DFT results

monoclinic HfO2, defect pair of a zirconium-for-hafnium substitution and an oxygen-site vacancy, charge +1, spin 1/2, on the O site with 3 Hf at a mean 2.08 Å, about C1 symmetry, nucleus: Hf with 6 O at 2.03 to 2.16 Å, 4.1 Å from the atom with the most spin; DD-PBE0 on HSE06 geometries (remark: the isotropic part lacks core polarization); isotropic ¹⁷⁷Hf hyperfine coupling a 92.7 MHz; axial ¹⁷⁷Hf hyperfine coupling b (A∥ = a + 2b) 8.24 MHz